DFT results

## Sr₄PSbICl (P2/m)
TM results
remark: doubtful: the cell and its end members may not have kept one structure
formation energy referenced to the P2/m phases of Sr₄PSbI₂ and Sr₄PSbCl₂: 36.47 meV/atom